Computed values

Compound & Space group & Functional & Calculated energy gap [eV] \\
\hline
monoclinic AgCs₂H₃ & #15 & r2SCAN & 2.27 \\